Calculated properties

## Al2CuIr [Cmme, no. 67]
GGA-PBEsol results
density of states within about 0.2 eV of the Fermi level: 0.083 states/eV per atom

## TaCaO2 [C2/m, no. 12]
r²SCAN results
volume: 11.8 Å³/atom

## Pd6PtCr [P4/mmm, no. 123]
PET-OMat-S (machine-learned potential) results
bulk modulus: 104 GPa

## C6H6N4O2 [P-1, no. 2], (001) in-plane biaxial strain of +1.5%
HISS results
theoretical band gap: 4.68 eV

## Cr3Ti2Zr2N7 [R3m, no. 160]
GGA-PBEsol results
lattice constant a: 3.045 Å
lattice constant c: 50.40 Å
density: 6.550 g/cm³
mean distance to the nearest neighbour: 2.105 Å

## Co2ZrSi3 [I4/mmm, no. 139]
r²SCAN results
density: 5.884 g/cm³
mean distance to the nearest neighbour: 2.321 Å
lattice constant a: 3.784 Å
lattice constant c: 23.13 Å
mean distance from the Co site to its first shell of neighbours: 2.232 Å

## infinite-layer CuCaO2, shear strain of +5.4% between the [001] and [100] directions
r²SCAN results
mean distance to the nearest neighbour: 2.043 Å
shortest distance from Ca to its first shell of neighbours: 2.419 Å
longest distance from Ca to its first shell of neighbours: 2.551 Å

## BiMnO3 [Pm-3m, no. 221]
LDA results
density of states within about 0.2 eV of the Fermi level: 0.321 states/eV per atom
spin polarisation near the Fermi level: -34.32 %
largest spin moment on one atom: 3.225 μB
lab value: BiMnO3 (monoclinic perovskite, C2): ordered moment 3.2 μB (for Mn, 20 K, neutron powder diffraction)

## Pt3IrGe4 [C2/m]
MACE-MPA-0 (machine-learned potential) results
shear modulus (Hill average): 28.41 GPa
Young's modulus (Hill average): 79.77 GPa
Poisson's ratio (Hill average): 0.404
longitudinal speed of sound in a polycrystal: 3.680 km/s
transverse speed of sound in a polycrystal: 1.476 km/s
elastic Debye temperature: 193.6 K

## AgMg2F5 [Cmcm, no. 63]
PBE0-1/3 results
elastic Debye temperature: 390.0 K

## BiIn2Te [P4/mmm, no. 123]
GGA-PBEsol results
volume: 29.5 Å³/atom

## In4SiS4 [Cc, no. 9], [010] axis strained uniaxially by -2%
HSE06 results
theoretical band gap: 0.88 eV